First-principles data

GaTlAs2 (No. 26), temperature: 300; scattering in proportion to the density of states in r2SCAN with spin-orbit coupling; undoped Seebeck coefficient at 300 K (scattering rate proportional to the DOS) -178 μV K⁻¹
SnTb3LiTe3 (No. 221), temperature: 300; scattering in proportion to the density of states in r2SCAN with spin-orbit coupling; undoped Seebeck coefficient at 300 K (scattering rate proportional to the DOS) -26 μV K⁻¹
Mg2BaLi2Si2 (No. 166), temperature: 300; scattering in proportion to the density of states in r2SCAN with spin-orbit coupling; undoped Seebeck coefficient at 300 K (scattering rate proportional to the DOS) -12 μV K⁻¹
LiPbTb3Te3 (Pm-3m), temperature: 300; scattering in proportion to the density of states in r2SCAN with spin-orbit coupling; undoped Seebeck coefficient at 300 K (scattering rate proportional to the DOS) -23 μV K⁻¹
Bi2YLi3 (No. 164), temperature: 300; scattering in proportion to the density of states in r2SCAN with spin-orbit coupling; undoped Seebeck coefficient at 300 K (scattering rate proportional to the DOS) 46 μV K⁻¹